DFT results

Calculations on a sheet of Bi2Te3 [R-3m] (2 layers) with HSE06 yield a calculated direct band gap of 0.900 eV. In experiments on bulk Bi2Te3 (R-3m), the smallest direct gap is 0.18 eV.